Formula & Space group & Case & Theory & Remark & Result \\
\hline
α-Al2O3 & R-3c & Cl on O's site next to Cl on O's site, charge +1, spin 1/2, about C1 symmetry, nucleus: Al with 3 O at 1.78 to 1.80 Å, part of the defect and with the most spin & HSE06 hybrid DFT & this charge is never the stable one & ²⁷Al C$_Q$ 5.08 MHz; asymmetry parameter of the electric-field-gradient (EFG) tensor 0.20; Voronoi atomic spin population ρ 0.383 electrons; s-orbital spin population in the atom's PAW sphere 0.116 electrons; net p-electron spin within the atom's projector augmented-wave sphere 0.094 electrons; d-orbital spin population in the atom's PAW sphere 0.024 electrons \\
AlN & - & complex of Zn incorporated on the Al sublattice and Zn incorporated on the Al sublattice (Zn$_{\mathrm{Al}}$–Zn$_{\mathrm{Al}}$), charge 0, spin 1, about Cs symmetry, nucleus: Al with 4 N at 1.87 to 1.90 Å, 2.91 Å from the atom with the most spin & DD-PBE0 on HSE06 geometries & sensitive to the k-mesh & ²⁷Al C$_Q$ 4.32 MHz; Voronoi atomic spin population ρ -0.003 electrons \\